According to HSE06 on r2SCAN+rVV10 geometries, polar orthorhombic (Pca21) Hf0.5Zr0.5O2 with Al on 3.12% of the cation sites and F on 1.56% of the anion sites (stress-free, one quasi-random Zr16Hf15AlO63F cell) (remark: not checked against measurements) has a calculated bandgap energy (counting any defect levels) of 5.7 eV.

According to transition-state theory on rev-vdW-DF2//r2SCAN+rVV10, Mo(CO)6 adsorbed on a full inhibitor layer of butyl(dimethylamino)dimethylsilane (bound by SiMe2(nBu)(NMe2) → SiC8H20N* + ½ H2; 2.0 per nm²), less one molecule per cell, on bare W(110) (1.48 nm² cell) (remark: not checked against measurements; its electronic state is in doubt; with estimated vibrations) has an Ea(molecular desorption, 250 °C) in the Arrhenius rate law of 0.38 eV, a common logarithm of k_des in s⁻¹ for the molecularly adsorbed species leaving intact at 150 °C of 11.9 and a common logarithm of k_des in s⁻¹ for the molecularly adsorbed species leaving intact at 250 °C of 12.8.

According to rev-vdW-DF2, an adlayer of Me-amd on Ni/Si-terminated NiSi(111) (1.16 nm² cell, Me-amd: N,N'-dimethylacetamidinate) has a work function for an areal density of 3.5 adsorbates per nm² of 1.84 eV and a q_Bader per adsorbate (average, 3.5 nm⁻²) of -0.84 e.

At the ωB97M-V//ωB97X-D3(BJ) level, gaseous SnMe2(SiH3) (name: dimethyl(silyl)tin) shows an energy of the relaxed cation relative to the cation at the neutral geometry of -0.83 eV and an energy of the relaxed anion relative to the anion at the neutral geometry of -0.67 eV.

According to ωB97X-D3(BJ), gaseous Nb(NtBu)(NEt2)3⁻ (doublet, anion of: (tert-butylimido)tris(diethylamido)niobium (TBTDEN)) has a shortest Nb–N bond length (central atom to ligand) of 1.808 Å, a longest center-to-ligand Nb–N distance of 2.092 Å, a smallest ∠(N–Nb–N) of 96 degrees and a largest angle subtended at Nb by two N atoms of 119 degrees.

According to PBEsol ΔSCF on r2SCAN+rVV10 geometries, a C atom (bonded to 3 H and O) of intact adsorbed SiMe3(OMe) on bare Ir(111) (coverage 0.98 per nm²) (remark: its lab check passed, but had no case like this) has a C 1s core-level binding energy relative to EF (calibrated against one experimental peak) of 285.48 eV.

According to LDA, O-doped wurtzite Al0.75Sc0.25N with O on 6.25% of anion sites and charge-compensating vacancies on 2.08% of cation sites ((0001) film at +1% biaxial strain, one quasi-random Al35Sc12N45O3 cell) (remark: not checked against measurements) has a κ⊥ (static, perpendicular to c, fixed strain) of 9.33 and a static relative permittivity εr along c at constant strain of 12.61.

According to r2SCAN+rVV10, the etch step (*N)2(*NH)SiF + HF(g) + HF(g) → (*N)2SiF2···*NH2 + HF(g) (HF adding across the Si-N back bond (to *NH), with a second HF as the proton's relay) on β-Si3N4(0001) with 6.0 F and 6.0 NH per nm² (1.50 nm² cell) (remark: this method missed its lab check on barriers; a lower path may exist) has an activation barrier relative to the adsorbed reactants of 0.92 eV, a relative TS energy (separated reactants = 0) of 0.14 eV and a backward barrier from the surface-bound products of 0.45 eV.

According to ωB97M-V//PBE0-D3(BJ), the gas-phase reaction AsCl2(NEtMe) → AsCl2 + NEtMe (remark: not checked against measurements) has a BDE at 298 K of 246.0 kJ/mol, a ΔGr at 298 K and 1 bar of 189 kJ/mol, a ΔGr at 500 K and 1 bar of 150 kJ/mol and a ΔGr at 700 K and 1 bar of 112 kJ/mol.

According to HSE06//r2SCAN+rVV10, the GaN (0001) face bearing H2O on one in four first-layer Ga atoms and OH on all the others, once it has adsorbed 1.0 HCl/nm² (1.05 nm² cell) (remark: the polar slab has an unscreened field; the starting surface has a lower form) has a change in the vacuum level from the unmodified surface, with potentials aligned deep in the slab of 0.39 eV.

At the r2SCAN-D4/SMD//B3LYP-D4 with 12 explicit outer waters level, the reaction of [WOF(OH)2(H2O)2] with HF in water to give [WOF2(OH)(H2O)2] and H2O (remark: not checked against measurements, and ωB97M-V/SMD's mean absolute error on binding constants is 1.8 log units) shows a log_10 K (25 °C) of 0.1.

At the PBEsol on r2SCAN+rVV10 geometries level, a Pca2_1 HfO2 (001) slab in vacuum (6 cation layers) (polar axis c, 1×2 cell, with 2 × (OH⁻ added on the positive face and H⁺ added on the negative face), doped with 2 Nd for Hf and 1 O vacancy per 52 Å² cell, dopants in the outermost cation layer at the polarization's negative face) (remark: not checked against measurements) shows a solution energy (taking up hexagonal Nd2O3 and giving off monoclinic HfO2) of -0.602 eV per Nd.

According to transition-state theory on optB88-vdW//r2SCAN+rVV10, the reaction O-H* + SiH2I2 → O-SiHI2* + H2 on SiOCH model surface of methylated a-SiO2 (2.8 Si-CH3/nm², 1.4 OH/nm²) (1.45 nm² cell, gas at 10 Pa) (remark: r2SCAN+rVV10 missed its lab check on sticking probabilities; one patch of a glass that a learned potential made; the slab may have a lower form; with estimated vibrations) has a log10(k/s⁻¹) from the adsorbed state at 250 °C of -3.0.

At the optB88-vdW//rev-vdW-DF2 level, I loss from SiI4* to form SiI3* and I* on the Si-terminated (112) facet of tetragonal-phase MoSi2 already carrying 7.3 Si adatoms per nm² (1.24 nm² cell) (remark: the same calculation in rev-vdW-DF2 missed its lab check on clean surfaces' barriers; the surface itself rearranges; the layer rearranges into a lower form than its reference; the search may have missed a lower arrangement of the layer) shows an activation barrier for the back reaction starting from separately adsorbed products of 1.59 eV.

According to HSE06, yttrium-doped wurtzite AlN (8.33% of cation sites) (stress-free, one quasi-random Al44Y4N48 cell, single domain) (remark: not checked against measurements) has a piezoelectric stress constant e33 of 1.74 C/m², a piezoelectric stress constant e31 of -0.67 C/m², a piezoelectric stress constant e15 of -0.34 C/m² and an effective thin-film piezoelectric coefficient e31,f of -1.29 C/m².

At the HSE06 level, Zn on Ga's site in β-Ga2O3 in C2/m (charge +1, spin 1, on the Ga site with 4 O at a mean 1.84 Å, about Cs symmetry, nucleus: Ga with 6 O at 1.93 to 2.09 Å, 3.36 Å from the atom with the most spin, mean of 2 alike) shows a ⁶⁹Ga nuclear quadrupole coupling eQV_zz/h of -15.4 MHz, an asymmetry parameter of the electric-field-gradient (EFG) tensor of 0.44, a local spin population from Voronoi analysis of -0.002 electrons, a PAW-sphere s spin population of the atom of -0.001 electrons and a PAW-sphere p spin population of the atom of -0.002 electrons.

According to r2SCAN, a-Ga-Zn-O with an Ga:Zn atomic ratio of 1:2 (remark: a learned potential made the glass) has a share of linked metal-oxygen polyhedra that share a corner of 89 %, a share of linked metal-oxygen polyhedra that share an edge of 11 % and a share of linked metal-oxygen polyhedra that share a face of 0 %.

At the harmonic transition-state theory on RPBE//rev-vdW-DF2 level, (CH3)3CNH* dissociation to (CH3)3CN* and H* on the Mo/N termination of β-Mo2N(001) shows a log10(kf/s⁻¹) at 200 °C of 4.8, a log10(kf/s⁻¹) at 300 °C of 6.4, a log10(kf/s⁻¹) at 400 °C of 7.5 and a log10 kb (s⁻¹ per site, unit coverages) at 300 °C of 1.9.

At the r2SCAN with spin–orbit coupling + Boltzmann transport with a constant mean free path level, Chevrel-phase Mo3Se4 (r2SCAN structure) (remark: not checked against measurements) shows an orbital MR (B ⊥ I, Bλ = 100 T nm, three-axis average) of 3.7 %, an orbital MR (B ⊥ I, Bλ = 1000 T nm, three-axis average) of 110 %, a longitudinal orbital MR (three-axis average, field × mean free path = 100 T nm) of 2.0 % and a longitudinal orbital MR (three-axis average, field × mean free path = 1000 T nm) of 42 %.

At the r2SCAN level, an In atom (bonded to 6 O; 3.47 Å from the defect) at interstitial H (charge -1; as H on metal; nearest metals Ga at 1.7 Å, Zn at 1.8 Å, Ga at 3.1 Å, In at 3.4 Å and In at 3.5 Å) in underdense amorphous InGaZnO4 of density 4.75 g/cm³ (remark: not checked against measurements; a learned potential made the glass; usually not the lowest form at this charge; without the cell's charged background, about 0.2 eV higher per unit of positive charge; with the core hole its sign may differ) shows an In 1s binding energy shift in the initial-state approximation, relative to the In mean in the pristine film of -0.02 eV and an initial-state chemical shift of the In 1s XPS binding energy from the same atom's defect-free value of -0.40 eV.

According to a collision-limit estimate on ωB97M-V//PBE0-D3(BJ), the gas-phase reaction Sn(OH)4 → Sn(OH)3 + OH (remark: not checked against measurements) has an upper limit of log10 k∞ (k∞ in s⁻¹) at 200 °C of -22.2, an upper limit of log10 k∞ (k∞ in s⁻¹) at 300 °C of -15.2 and an upper limit of log10 k∞ (k∞ in s⁻¹) at 400 °C of -10.3.

According to DD-PBE0 on HSE06 geometries, the Al–In complex (Al_Si–In_Si) in diamond cubic Si in #227 (charge -1, spin 1/2, about C3v symmetry, nucleus: Si with 4 Si at 2.34 to 2.36 Å, 6.17 Å from the atom with the most spin, mean of 3 alike) has a local spin population from Voronoi analysis of 0.026 electrons.

According to DD-r2SCAN, an Ag substitutional on Sn (Ag_Sn) in rutile SnO2 (in its lowest form at each charge) (remark: the supercell may bias an open shell's anisotropy; not checked against measurements) has a ∂E^f/∂ε_biax, (001) plane, tensile ε > 0, q = -1, EF = VBM of -56 meV/% and a strain derivative of the defect formation energy under uniaxial tension along [100], charge state -1, Fermi level at the VBM of -11 meV/%.

At the HSE06 level, a Ce substitutional on Si (Ce_Si) in sinoite (Si2ON2) shows a minimum Ce–O interatomic distance in charge state +1 of 1.98 Å, an off-centre displacement of the Ce atom at charge +1 of 1.05 Å, a minimum Ce–O interatomic distance in charge state 0 of 2.02 Å, an off-centre displacement of the Ce atom at charge 0 of 0.65 Å, a minimum Ce–O interatomic distance in charge state -1 of 2.13 Å and an off-centre displacement of the Ce atom at charge -1 of 0.83 Å.